DFT results

Within PET-OMat-S (machine-learned potential), OsMnSi₂ (P2₁, monoclinic) is found to have a lowest optical phonon frequency at Γ (imaginary shown as negative) of 125.0 1/cm.

Within DFT (r2SCAN), HgCaRb₂F₆ (Fm3̄m, cubic) is found to have a lowest optical phonon frequency at Γ (imaginary shown as negative) of -69.26 1/cm.

Within MACE-MPA-0 (machine-learned potential), Ni₅Rh₃ (Cmmm, orthorhombic) is found to have a lowest optical phonon frequency at Γ (imaginary shown as negative) of 103.3 1/cm.

InPt₂Ti₂ (P4/mbm, tetragonal) was studied in PET-OMat-S (machine-learned potential), where its lowest optical phonon frequency at Γ (imaginary shown as negative) equals 61.73 1/cm.

Na3CrBr6 (P-31c) was studied in DFT-PBEsol, where its lowest optical phonon frequency at Γ (imaginary shown as negative) equals 20.03 1/cm.

SnNiAu₂ (P4/nmm, tetragonal) was studied in hybrid DFT (HSE06) (remark: doubtful: it relaxed to a cell whose proportions differ from the given one's by over 8%), where its lowest optical phonon frequency at Γ (imaginary shown as negative) equals 29.49 1/cm.

C34H20F4O2 (P-1) (at 6 GPa) was studied in HSE06+D3(BJ), where its lowest optical phonon frequency at Γ (imaginary shown as negative) equals 74.37 1/cm.

In4AlAsSb4 (R3m) was studied in PET-OMat-S (machine-learned potential), where its lowest optical phonon frequency at Γ (imaginary shown as negative) equals 23.73 1/cm.